When Cs4BeSb2 (R-3m) is calculated with SG4, the enthalpy of formation is -0.3 eV per atom.